Calculated properties

With r2SCAN+rVV10, we obtain for a freestanding (101)-oriented tetragonal ZrO2 (P42/nmc) thin film with a thickness of 2 cation layers (bare slab, lateral cell dimensions optimized, areas based on the original cut, indices in the 3.6 × 3.6 × 5.2 Å basis) (remark: not checked against measurements) an energy of the parent bulk crystal relative to the bulk monoclinic (P21/c) phase of 60.9 meV per cation.
Calculations on a freestanding (110)-oriented tetragonal Hf0.5Zr0.5O2 (P42/nmc) thin film with a thickness of 2 cation layers (indexed on a 3.6 × 3.6 × 5.2 Å cell, Hf and Zr in alternate planes, in-plane lattice relaxed, with areas as cut, bare, held to its symmetry) with LDA on r2SCAN+rVV10 geometries (remark: not checked against measurements) yield an energy of the parent bulk crystal relative to the bulk monoclinic (P21/c) phase of 84.7 meV per cation.
With one-shot HSE06 on r2SCAN+rVV10 orbitals and geometries, we obtain for a free-standing HfO2 slab (parent phase: polar orthorhombic Pca21, orientation: (111), cation layers: 5) (top and bottom surfaces each with 2 NH replacing oxygen per 45 Å² cell, polar direction c) (remark: not checked against measurements) an energy of the parent bulk crystal relative to the bulk monoclinic (P21/c) phase of 71.9 meV per cation.